Calculated properties

* Cu3Hg2Ga3Sn4Se16 in P-4: r2SCAN meta-GGA formation energy -0.44 eV/atom
* LiGa3SnP4 in R3m: r2SCAN+rVV10 formation energy -0.45 eV/atom
* KNbS2 in P63/mmc: r2SCANh formation energy -1.42 eV/atom
* B6As2P in Fddd: r2SCAN+rVV10 formation energy -0.20 eV/atom
* CuBe2O3 in P4_2/mmc: r2SCAN+U formation energy -2.28 eV/atom
* MoAlGe in Fdd2: revTPSS formation energy -0.34 eV/atom
* CaCuO2 in Cmcm: r2SCAN+U formation energy -2.04 eV/atom
* CaZr3N4 in Pm-3m: r2SCAN meta-GGA formation energy -1.80 eV/atom